crystal, space group, case, method, result
zinc-blende GaP, F-43m, "Li dopant on a Ga site (Li_Ga), charge -1, spin 1/2, about C3v symmetry, nucleus: Ga with 4 P at 2.33 to 2.38 Å, 6.01 Å from the atom with the most spin, mean of 3 alike", hybrid DFT (HSE06), Voronoi atomic spin population ρ 0.009 electrons; spin-up minus spin-down p occupation in the atom's PAW sphere 0.008 electrons; d-projected spin magnetization within the atom's PAW sphere 0.002 electrons
HfZrO4, Pc, "vacancy–Sc complex (V_O–Sc_Hf), polar orthorhombic phase, Hf and Zr in alternate (001) planes, charge 0, spin 1/2, on the O site with 2 Hf and 1 Zr at a mean 2.11 Å, about C1 symmetry, nucleus: Sc with 6 O at 2.11 to 2.29 Å, part of the defect, 3.91 Å from the atom with the most spin", hybrid DFT (HSE06), Voronoi atomic spin population ρ 0.197 electrons; spin-up minus spin-down s occupation in the atom's PAW sphere 0.009 electrons; spin-up minus spin-down p occupation in the atom's PAW sphere 0.013 electrons; d-projected spin magnetization within the atom's PAW sphere 0.065 electrons
hexagonal La2O3, P-3m1, "C dopant on an O site (C_O), charge 0, spin 1, on the O site with 6 La at a mean 2.73 Å, about C2h symmetry, nucleus: C with 6 La at 2.79 to 2.80 Å and 6 O at 3.13 to 3.20 Å, part of the defect and with the most spin", r²SCAN on HSE06 geometries, Voronoi atomic spin population ρ 1.600 electrons
m-ZrO2, -, "Mo dopant on a Zr site (Mo_Zr), charge 0, spin 1, about C1 symmetry, nucleus: Mo with 7 O at 2.02 to 2.21 Å, part of the defect and with the most spin", PBEsol on HSE06 geometries, Voronoi atomic spin population ρ 1.504 electrons